First-principles data

At the r²SCAN+rVV10 level, a single Cu adatom on a 2-ML pseudomorphic Rh film on Cu(111) (remark: not checked against measurements; a lower route may have been missed; the adatom is partly embedded, or the surface buckles under it; probably depends on the cell's size; the slab's magnetism may be an artefact; the added element's arrangement is assumed) shows a hopping diffusion barrier in the easiest direction of 0.272 eV.